Q: What does PBE0-D3(BJ) give for the gas-phase reaction CrCp(CO)2(NO) → CrCp(CO)(NO) + CO?
A: The Cr-C bond length to the leaving ligand in the reactant is 1.843 Å, the total Mayer-Wiberg bond order to the leaving ligand is 0.94, the relaxed bond force constant k$_{relaxed}$ for the bond that dissociates is 283 N/m, the sum of Bader atomic charges over the leaving ligand in the reactant is -0.25 e and the vertical electronic dissociation energy (unrelaxed fragments) is 211 kJ/mol.

Task: estimate the PBE0-D3(BJ) result for the gas-phase reaction Cr(CO)5(PH3) → Cr(CO)4(PH3) + CO.
Answer: Cr-C bond length to the leaving ligand in the reactant 1.881 Å, total Mayer-Wiberg bond order to the leaving ligand 0.80, relaxed bond force constant k$_{relaxed}$ for the bond that dissociates 250 N/m, sum of Bader atomic charges over the leaving ligand in the reactant -0.24 e and vertical electronic dissociation energy (unrelaxed fragments) 203 kJ/mol

Task: estimate the PBE0-D3(BJ) result for the gas-phase reaction Cr(C6H6)(CO)3 → Cr(CO)3 + C6H6.
Answer: Cr-C bond length to the leaving ligand in the reactant 2.188 Å, total Mayer-Wiberg bond order to the leaving ligand 1.48, sum of Bader atomic charges over the leaving ligand in the reactant -0.16 e and vertical electronic dissociation energy (unrelaxed fragments) 415 kJ/mol

Q: What does PBE0-D3(BJ) give for the gas-phase reaction Cr(CO)4 → Cr(CO)3 + CO?
A: The Cr-C bond length to the leaving ligand in the reactant is 1.890 Å, the total Mayer-Wiberg bond order to the leaving ligand is 0.84, the relaxed bond force constant k$_{relaxed}$ for the bond that dissociates is 221 N/m, the sum of Bader atomic charges over the leaving ligand in the reactant is -0.26 e and the vertical electronic dissociation energy (unrelaxed fragments) is 287 kJ/mol.

Q: What does PBE0-D3(BJ) give for the gas-phase reaction Cr(CO)6 → Cr(CO)5 + CO?
A: The Cr-C bond length to the leaving ligand in the reactant is 1.891 Å, the total Mayer-Wiberg bond order to the leaving ligand is 0.76, the relaxed bond force constant k$_{relaxed}$ for the bond that dissociates is 241 N/m, the sum of Bader atomic charges over the leaving ligand in the reactant is -0.19 e and the vertical electronic dissociation energy (unrelaxed fragments) is 199 kJ/mol.

Task: estimate the PBE0-D3(BJ) result for the gas-phase reaction CrO2Me2 → CrO2Me + Me.
Answer: Cr-C bond length to the leaving ligand in the reactant 1.959 Å, total Mayer-Wiberg bond order to the leaving ligand 0.83, relaxed bond force constant k$_{relaxed}$ for the bond that dissociates 232 N/m, sum of Bader atomic charges over the leaving ligand in the reactant -0.24 e and vertical electronic dissociation energy (unrelaxed fragments) 259 kJ/mol